| compound | symmetry | system | functional | remark | result |
|---|---|---|---|---|---|
| O dangling bond (backed by one Si) with Cl in place of the O near the interface of SiO2 on Si0.75Ge0.25(001) strained to Si | - | a-SiO$_2$ side of interface 1, d = 5.4 Å | hybrid DFT (HSE06) | one site in one model; not checked against measurements | passivation energy with atoms taken from or released to Cl$_2$ and O$_2$ molecules, E$_F$ at mid-gap of Si$_{0.75}$Ge$_{0.25}$ (negative exothermic) -0.33 eV |
| solid Fe(C8H7)(C5H5) (C8H7 has SMILES CC#Cc1ccc[cH-]1) | - | molecular solid, P$\bar{1}$, 4 f.u. per primitive cell | r²SCAN-D4//rev-vdW-DF2 | the same calculation in rev-vdW-DF2 missed its lab check on differences between like compounds; melting and decomposition are ignored; this method overstates metal-organics' vapor pressures, on average over tenfold | common logarithm of the equilibrium vapor pressure in Pa at 25 °C 0.8; common logarithm of the equilibrium vapor pressure in Pa at 75 °C 3.0; common logarithm of the equilibrium vapor pressure in Pa at 125 °C 4.6; T$_{subl}$ at p$_{sat}$ = 1 Torr 327 K |
| reaction Zr(N(CH3)2)3Cp(g) + 9/2 SiH2Cl2(g) → ZrSi2(s) + 3 CH3NCH2(g) + 5/2 SiCl2(g) + 5/2 C2H4(g) + 3/2 H2(g) + 4 HCl(g) | - | - | optB88-vdW//rev-vdW-DF2 | this method missed its lab check, putting depositions too far uphill | reaction energy (electronic) 10.77 eV; ΔG$_{rxn}$ (200 °C, each gas at 1 bar) 4.76 eV; ΔG$_{rxn}$ (300 °C, each gas at 1 bar) 3.60 eV; ΔG$_{rxn}$ (400 °C, each gas at 1 bar) 2.45 eV |
| Pca2₁ Hf$_{0.5}$Zr$_{0.5}$O$_2$ with 6.25% Sn on the cation sites | - | (001) film, +2% biaxial strain, one Hf$_{15}$Zr$_{15}$Sn$_2$O$_{64}$ SQS, lowest-barrier unconstrained switching path found, 32 f.u. | HSE06 on r²SCAN+rVV10 geometries | not checked against measurements; the path passes a structure below both polar states; its saddle is one of uniform reversal | switching barrier E$_b$ 1.8 meV per formula unit |
| a Si vacancy with added 4 H near the interface of SiO2 on 4H-SiC(11-20) | - | 2.3 Å into the 4H-SiC from interface 1 | DFT (r2SCAN) | one site in one model; the defect moves or rebonds away from this site; a broken-symmetry spin state; not checked against measurements | binding energy against dissociation into 4 free H atoms (positive = bound), with charge 0 conserved 15.05 eV |
| adsorbate-free InSb(110) | - | reaction P2(g) → P2* (adsorption of a growth species), 1.80 nm² supercell | rev-vdW-DF2//r²SCAN+rVV10 | not checked against measurements | adsorption energy E$_{ads}$ (negative if bound) -0.97 eV |
| β-Si3N4 | P63/m | Al on Si's site next to C on Si's site, net spin 0 μB at charge -1 and 1 μB at charge -2 | DD-r²SCAN | the pair isn't bound at some charges; from an extrapolated curve; such barriers missed their lab check, and real ones can be far lower | classical electron-capture energy barrier from the crossing of the configuration-coordinate curves, initial charge -1 0.05 eV |
| aqueous reaction with reactants NH$_2$OH and Si$_2$H$_6$ and products SiH$_2$(ONH$_2$)(SiH$_3$) and H$_2$ | - | solutes in molecular (undissociated) form, 1 M in pure water, implicit solvation only | r²SCAN-D4/SMD//B3LYP-D4 | checked against only a few measurements | reaction free energy at 25 °C -43.8 kJ mol⁻¹ |
| complex of Ru(C2H5)Cl3 with Al(C2H5)2Cl formed when RuCl4 and Al(C2H5)3 exchange ligands in the gas phase | - | singlet spin state | ωB97X-D3(BJ) | - | Ru-Cl bond length (bond that breaks during the reaction) 2.49 Å; Mayer bond order for the ruthenium–chlorine bond that undergoes cleavage in the reaction 0.54; Al-C bond length (bond that breaks during the reaction) 4.27 Å; Mayer bond order for the aluminum–carbon bond that undergoes cleavage in the reaction 0.00; Ru–C distance (bond formed in the reaction) 2.00 Å; Ru-C MBO (bond formed on reaction) 1.02 |
| Au at the Σ5 (001) twist GB in fcc Cu | - | 1 solute atom per 0.64 nm² | DFT (r2SCAN) | not checked against measurements | surface segregation energy from a substitutional site in bulk Cu, solute at its most stable site on either fracture surface (negative if bound) -0.64 eV |
| HF-mediated aqueous cleavage, with H$_3$O⁺, of the Si-Si bond of SiH(OH)-Si on a cage edge, in a ten-atom silicon cluster model capped with H mimicking a (100) face | - | microsolvated by 3 additional H2O, c(preassociated etchant) = 1 mol/L, associative path | ωB97M-V/SMD//B3LYP-D4 | this method missed its lab check | Gibbs energy of activation at 25 °C taken as the largest increase from the reactants or any preceding minimum 94.4 kJ mol⁻¹; decadic logarithm of the Eyring–Polanyi rate per bond in s⁻¹ at 25 °C with the pre-formed etchant complex at 1 mol dm⁻³ -3.7 |
| H diffusing outward at the Ni(111) surface in the ferromagnetic state | - | least strongly bound atom of the H adlayer (10.5 nm⁻², 5 per cell), from its lowest-energy site within 2.15 Å below the surface to its lowest-energy adsorption site, other adatoms remaining on the surface | r²SCAN+rVV10 on rescaled rev-vdW-DF2 geometries | not checked against measurements | ZPE-uncorrected overall barrier 0.22 eV |
| otherwise clean (110)-oriented GaAs surface | - | reaction CH3* + H* → CH4(g) (recombinative desorption) at two bonded surface atoms (In-CH3 and As-H), 1.35 nm² supercell | ωB97M-V//r²SCAN+rVV10 | not checked against measurements | reaction energy to the separated products -0.31 eV; reaction energy ΔE before by-product desorption, products adsorbed -0.54 eV; desorption energy of the gaseous product 0.23 eV |
| amorphous Zr2Al2O7 | - | one triplet O2 molecule, at one cell's lowest site, centred 1.73 Å from the nearest atom of the undisturbed glass, closest contact O to O 2.46 Å | r²SCAN on r²SCAN+rVV10 geometries | not checked against measurements; a learned potential made the glass; bonds of the glass change; the search can miss sites where the gas takes an electron or reacts | E$_{sol}$ (vs. free gas, < 0 if bound) 0.94 eV |
| SiMe3(NMe2) adsorbed on hydroxylated α-Al2O3(0001), with 5.1 terminal OH and 5.1 bridging OH per nm² | - | coverage 0.73 per nm², intact | r²SCAN+rVV10 | a bond of the surface opens | shortest bond length between an N atom of the adsorbate and an Al atom of the surface 2.11 Å; largest change in Si–N bond distance upon adsorption 0.123 Å; largest change in C–N bond distance upon adsorption 0.049 Å; largest change in Si–C bond distance upon adsorption -0.030 Å |
| θ-TaN(0001), with a full layer of NH in the places of the next N | - | Cl atom (in ClMoO2; bonded to Mo; accepting 2 H bonds from N) of the adsorbed product of the step N-H* + MoO2Cl2 → N-MoO2Cl* + HCl, coverage 1.12 per nm² | PBEsol ΔSCF on r²SCAN+rVV10 geometries | not checked against measurements; an idealized termination; the program warned about the relaxation's electronic state; the slab is probably too thin, so it may be 0.4 eV off; the product may have lower forms | Cl 2p3/2 BE shift (after adding the work function of the surface without adsorbates, reference: Cl attached to Mo in MoO$_2$Cl$_2$ vapor) -4.54 eV |